Simulation summary

With transition-state theory on rev-vdW-DF2//r²SCAN+rVV10, we obtain for the reaction MoCl5 → MoCl4* + Cl* at a full inhibitor layer of 1-octanethiol (bound by OctSH + OH* → C8H17S* + H2O; 4.5 per nm²) on amorphous Al2O3 with 7.2 OH per nm² (1.11 nm² cell, gas at 10 Pa) (remark: not checked against measurements; from a constrained structure, not a true saddle; one patch of a glass that a learned potential made; the slab has a lower form; with estimated vibrations) a log10 of the rate constant from the adsorbed state in s⁻¹ at 400 °C of -11.6.
Calculations on the reaction O-H* + Ru(chd)(CO)3 → O-Ru(CO)3(chd·H)* (Ru(chd)(CO)3 = tricarbonyl(1,3-cyclohexadiene)ruthenium) on amorphous HfO2 with 6.7 OH per nm² (1.19 nm² cell, gas at 10 Pa) with transition-state theory on rev-vdW-DF2//r²SCAN+rVV10 (remark: this method missed its lab check on sticking probabilities; a lower path may exist; one patch of a glass that a learned potential made; with estimated vibrations) yield a log10 of the rate constant from the adsorbed state in s⁻¹ at 250 °C of -8.2.
Calculations on the reaction O-[C5H13O2Si]* + MoO2Cl2 → O-MoOCl2(O[C5H13O2Si])* at a full inhibitor layer of trimethoxy(propyl)silane (bound by Si(nPr)(OMe)3 + H* → SiC5H13O2* + CH4O; 2.8 per nm²) on amorphous SiO2 with 4.1 OH/nm² (lateral cell area 1.45 nm², under 10 Pa of gas) with transition-state theory on ωB97M-V//r²SCAN+rVV10 (remark: not checked against measurements; one patch of a glass that a learned potential made; the slab has a lower form; with estimated vibrations) yield a log10 of the rate constant from the adsorbed state in s⁻¹ at 400 °C of 1.4.
Calculations on the reaction [C11H19O2]* + HfCp(NMe2)3 → NMe2* + [C11H19O2]Hf(C5H5)(NMe2)2 (HfCp(NMe2)3 = (cyclopentadienyl)tris(dimethylamido)hafnium) at a full inhibitor layer of 2,2,6,6-tetramethyl-3,5-heptanedione (enol) (bound by Hthd + NH2* → C11H19O2* + NH3; 1.7 per nm²), less one molecule per cell, on amorphous Si3N4 with 4.3 NH2 and 4.3 NH per 100 Å² of surface (lateral cell area 1.16 nm², under 10 Pa of gas) with transition-state theory on HSE06-D3(BJ)//r²SCAN+rVV10 (remark: not checked against measurements; from a constrained structure, not a true saddle; its edge-sharing tetrahedra may be unusually reactive; one patch of a glass that a learned potential made; the reference layer relaxed to a lower form; the slab has a lower form; with estimated vibrations) yield a log10 of the rate constant from the adsorbed state in s⁻¹ at 250 °C of -43.1.
Calculations on the reaction Ta(NMe2)5 → C10H29N5Ta* + H* (by C-H scission; Ta(NMe2)5 = pentakis(dimethylamido)tantalum) at a full inhibitor layer of butanethiol (bound by BuSH → C4H9S* + ½ H2; 6.1 per nm²), less one molecule per cell, on bare Cu(111) (1.48 nm² cell, gas at 10 Pa) with transition-state theory on optB88-vdW//r²SCAN+rVV10 (remark: not checked against measurements; a surface atom is drawn up, over an unknown barrier; from a constrained structure, not a true saddle; with estimated vibrations) yield a log10 of the rate constant from the adsorbed state in s⁻¹ at 250 °C of -14.4.
With transition-state theory on rev-vdW-DF2//r²SCAN+rVV10, we obtain for the reaction MoCl5 → MoCl4* + Cl* at a full inhibitor layer of C6H6 (bound by C6H6 → C6H5* + ½ H2; 2.7 per nm²), less one molecule per cell, on bare W(110) (1.48 nm² cell, gas at 10 Pa) (remark: not checked against measurements; from a constrained structure, not a true saddle; its electronic state is in doubt; with estimated vibrations) a log10 of the rate constant from the adsorbed state in s⁻¹ at 400 °C of 10.6.
With transition-state theory on rev-vdW-DF2//r²SCAN+rVV10, we obtain for the reaction HfCp(OMe)3 → Hf(C5H5)(OMe)2* + OMe* (HfCp(OMe)3 = (cyclopentadienyl)trimethoxohafnium) at a full inhibitor layer of acetic acid (bound by AcOH → C2H3O2* + ½ H2; 7.6 per nm²), less one molecule per cell, on Ru(0001) (clean surface) (lateral cell area 1.57 nm², under 10 Pa of gas) (remark: not checked against measurements; an unconfirmed saddle; the inhibitors move aside, over an unknown barrier; with estimated vibrations) a log10 of the rate constant from the adsorbed state in s⁻¹ at 250 °C of -10.3.
Calculations on the reaction [C4H7O]* + HfCl4 → Cl* + [C4H7O]HfCl3* at a full inhibitor layer of butanal (bound by butanal → C4H7O* + ½ H2; 5.9 per nm²) on bare Mo(110) (1.54 nm² cell, gas at 10 Pa) with transition-state theory on optB88-vdW//r²SCAN+rVV10 (remark: not checked against measurements; a higher saddle may lie on the way; an unconfirmed saddle; with estimated vibrations) yield a log10 of the rate constant from the adsorbed state in s⁻¹ at 250 °C of -4.0.